Computed values

compound  symmetry  method  incompressibility [GPa]
C12H8Cl2N2  P21/c  r²SCAN+rVV10  12
K3Sb7O9S3  P63  r²SCAN  29
La7Bi3N2  I4/mmm  r²SCAN+rVV10  64
AgCuF4  C2/c  r²SCAN  61
Ti2NiPd  Pm  r²SCAN  163
NaB3O3(OH)4  C2/c  r²SCAN  36
Co2OF3  Imma  r²SCAN+U  129
C5H5BF3NO  P-1  r²SCAN+rVV10  14
PdPt2Au  R-3m  r²SCAN  218
C12H10CoN8  P-1  r²SCAN+rVV10  16
Nb7Mo  I4/mmm  r²SCAN  184
TiTaSi2As2  P4mm  r²SCAN  152
LiB2N2H11  P21/c  r²SCAN+rVV10  15
HfNi2ZnAl4  I4/mmm  r²SCAN  133
löllingite (FeAs2)  -  r²SCAN  150
Sr2ZrTiO6  Fm-3m  r²SCAN  178